Calculated properties

substitutional K on the Cu site in amorphous Cu50Ta50, arithmetic mean over sites; PBEsol on r²SCAN geometries (remark: not checked against measurements; a learned potential made the glass; only 1 site gave a value; sites were chosen for an easy hop of the host's atom); activation barrier for a jump into an adjacent vacant Cu site 0.24 eV